Calculated properties

Calculations on the etch step *Co + *F → CoF(g) (the Co is an adatom, and takes F from the terrace) on Co(0001) with 1.2×10¹⁴ F/cm² on its terrace (simulation cell with a 0.84 nm² cross-section parallel to the surface) with r²SCAN+rVV10 (remark: not checked against measurements) yield a forward activation barrier from an intermediate state of 0.32 eV and a barrier for the reverse step, starting from the adsorbed products of 0.27 eV.
Calculations on the reaction Hf(CH3)2Cp2* → Hf(CH3)2(Cp)* + (Cp)* on Hf/N-terminated HfN(100) with optB88-vdW//rev-vdW-DF2 (remark: the same calculation in rev-vdW-DF2 missed its lab check; an adsorbed state has a lower form, perhaps behind a barrier; the saddle is mainly another motion than the bond's breaking) yield a forward activation barrier from the adsorbed reactant of 0.91 eV.
Calculations on gaseous AsO2 (name: arsenic dioxide) with G0W0@ωB97X-D3(BJ)//ωB97X-D3(BJ) (remark: not checked against measurements) yield an ionisation energy of occupied level 13, counted from the highest, degenerate levels grouped of 30.6 eV and an ionisation energy of occupied level 14, counted from the highest, degenerate levels grouped of 31.5 eV.
With hybrid DFT (HSE06), we obtain for interstitial F in amorphous In-Ga-Zn oxide (In:Ga:Zn = 2:1:1) (at a site where it rests at charge -1 as a fluoride ion, with F bonded to In at 2.14 Å, Zn at 2.26 Å, Ga at 2.30 Å, Fermi level at the conduction band minimum, against ½F2) (remark: a learned potential made the glass; not checked against measurements; one site in one model; includes a lasting rearrangement of the glass) an E^f (q = -1) of -3.03 eV.
With PBEsol on rescaled r²SCAN geometries, we obtain for the Al_Ru + B_i defect complex in elemental ruthenium (Ru) (P6<sub>3</sub>/mmc, hexagonal) (supercell of 96 sites, pair distance 3.56 Å, 2 shared host neighbours, B with 6 neighbouring Ru) (remark: not checked against measurements; the interaction reaches far, so further shells and periodic images may matter) a binding energy E<sub>b</sub> (positive values indicate an attractive interaction) of 0.082 eV.
With rev-vdW-DF2//r²SCAN+rVV10, we obtain for the reaction Cl* + SiH3* → SiH3Cl (ligand's removal by a reducing agent's fragment; following SiH3Cl → SiH3* + Cl*; the grafted Si is bonded to one Al of the surface) on Al(111) clean surface (cell cross-section 1.10 nm² parallel to the surface) (remark: not checked against measurements; its electronic state is in doubt) a reaction energy with products still adsorbed of 0.48 eV and a desorption energy E<sub>des</sub> (gaseous product) of 0.27 eV.
Calculations on a Cl atom (in Cl4Nb; bonded to Nb, and to Ir of the surface; Cl-Nb 2.52 Å, Cl-surface Ir 2.42 Å; one of 2 alike) of reacted NbCl5 (split into Cl4Nb (on Ir and O) and Cl (on Ir)) on Ir(111) surface with a 1/4 ML (2×2) oxygen overlayer in fcc hollow sites (at a coverage of 0.98/nm²) with r²SCAN on r²SCAN+rVV10 geometries (remark: other products may be lower) yield an atoms-in-molecules (AIM) charge on Cl in the ground state of -0.46 e, a q<sub>Bader</sub>(Cl) with the core hole (hole charge included) of 0.02 e, a Bader electrons gained by the adsorbate upon core-hole creation (overestimates the charge transfer) of 0.69 and a spread of initial-state Cl 2p3/2 binding-energy shifts over like sites (maximum minus minimum) of 0.14 eV.
Calculations on a cobalt dopant on an aluminum site (Co<sub>Al</sub>) in α-aluminium oxide (R-3c, rhombohedral) (spin-polarized, total moment 3 μB at charge state -1 and 2 μB at charge state -2) with hybrid DFT (HSE06) (remark: such values missed their lab check) yield a 0 K emission peak width (FWHM) for capture of a VBM hole by the -2 charge state of 0.74 eV.